Calculated properties

formula	system	functional	largest F-Ta-S angle [degrees]
gaseous TaF4(SMe)⁻	doublet, anion of: tetrafluoro(methanethiolato)tantalum	ωB97X-D3(BJ)	112